We ran DD-RSH-CAM on Mn on Mo's site in 2H-MoS2 (space group P63/mmc) and found that its closest manganese–sulfur distance, charge state -2 is 2.46 Å and its magnitude of the Mn displacement from its lattice site for defect charge -2 is 0.02 Å.